Simulation summary

According to r²SCAN, TiVAl4 [I4_1md, tetragonal] has a ΔH_f of -0.35 eV atom⁻¹.
According to r²SCAN, Cd3IrO6 [Ia-3, cubic] has a max. atomic moment of 1.13 Bohr magnetons, a saturation magnetization of 0.00 T and a min(E_non-FM) − E_FM of -66 meV per magnetic atom.
At the r2SCAN+rVV10 level, CdAlGeAs3 [P4/nmm, tetragonal] shows a net spin moment of 0.00 Bohr magnetons per atom.
At the r²SCAN level, Ti8Si [C2/c, monoclinic] shows a mean atomic volume of 16.5 Å³/atom.
According to r²SCAN, YSiB2O5N [P-1] has a mean atomic volume of 8.4 Å³/atom.
According to HSE06, MgZnGa2AlAs3S2 [R3m, rhombohedral] has a net spin moment of 0.00 Bohr magnetons per atom.
At the r²SCAN level, Ga5Ge2Bi [C2/m] shows a net spin moment of 0.00 Bohr magnetons per atom.
According to r2SCAN+rVV10, an AgCdTeI(10-10) slab [P3m1, trigonal] (remark: perhaps lowered by a distortion) has a surface energy per unit area of 0.34 J/m².